Calculated properties

According to r²SCAN, the R3m phase of InGaZnO4 with tin impurities occupying 4% of the indium lattice sites (4.9×10²⁰ per cm³) (periodically doped crystal, Ga and Zn segregated by layer, neutral dopants, cell held at the pristine r2SCAN size and shape, no spin-orbit interaction) (remark: not checked against measurements) has a dopant scattering potential for electrons (rms matrix element times cell volume, between states 0.50 Å⁻¹ apart and 0.80 eV from the band edge) of 76 eV Å³.

At the HSE06 on r2SCAN geometries level, crystalline InGaZnO4 (R3m) at a substitutional W doping level of 1.4×10²¹/cm³ (In-site fraction 11.1%) (layered Ga/Zn ordering, periodically repeated neutral impurities of C_s symmetry, r2SCAN lattice of the pure host crystal, spin-orbit coupling not included) (remark: not checked against measurements; dopant states pin the Fermi level, so the carrier count is an estimate) shows a dopant scattering potential for electrons (rms matrix element times cell volume, between states 0.73 Å⁻¹ apart and 1.51 eV from the band edge) of 56 eV Å³.

At the LAK on r2SCAN geometries level, crystalline InGaZnO4 (R3m) at a substitutional Ta doping level of 1.4×10²¹/cm³ (In-site fraction 11.1%) (periodically doped crystal, Ga and Zn segregated by layer, neutral dopants, cell held at the pristine r2SCAN size and shape, no spin-orbit interaction) (remark: not checked against measurements; its carriers are neither clearly free nor bound) shows a dopant scattering potential for electrons (rms matrix element times cell volume, between states 0.73 Å⁻¹ apart and 1.51 eV from the band edge) of 30 eV Å³.

According to r²SCAN, cubic In2O3 (space group Ia-3) in which Ge replaces 3.12% of the In atoms (9.5×10²⁰ cm⁻³) (periodically repeated neutral dopants, site with 6 O neighbors and point symmetry -3, r2SCAN lattice constants of the pristine host, no SOC) (remark: not checked against measurements; another form is close in energy, and other methods may prefer it) has a dopant scattering potential for electrons (rms matrix element times cell volume, between states 0.62 Å⁻¹ apart and 1.21 eV from the band edge) of 49 eV Å³.